Computed values

monoclinic HfO2 (space group P21/c), Sn on Hf's site next to Ta on Hf's site, charge 0, spin 1/2, about C1 symmetry, nucleus: O with 1 Ta at 2.10 Å, 2 Hf at 2.14 to 2.23 Å and 1 Sn at 2.41 Å, 2.41 Å from the atom with the most spin; DD-PBE0 on HSE06 geometries (remark: this charge is never the stable one; the sign means little, as η is near 1); CQ(¹⁷O): 0.90 MHz